Calculated properties

Task: estimate the r²SCAN with half a core hole result for an O atom (of a hydroxyl; neighbours Zn at 1.94 Å (which has 4 O), In at 2.09 Å (5 O); H at 0.972 Å; 0.97 Å from the defect) at interstitial H (charge +1; as a hydroxyl; nearest metals In at 2.6 Å, Ga at 2.7 Å, Zn at 2.7 Å, Zn at 2.8 Å and Ga at 3.0 Å) in amorphous InGaZnO4 (1 eV broadening, energy scale calibrated to ZnO's measured peak) (remark: such values missed their lab check; a learned potential made the glass).
Answer: O K-edge onset energy (σ = 0.25 Mb) 533.16 eV, normalized first moment of the O K-edge XAS spectrum over 528–548 eV 540.15 eV, position of the 1st of 3 absorption peaks at the O K edge 535.8 eV, energy of the 2nd of 3 peaks in the O K-edge XANES 538.0 eV and O K-edge absorption peak energy (3rd of 3 peaks) 541.2 eV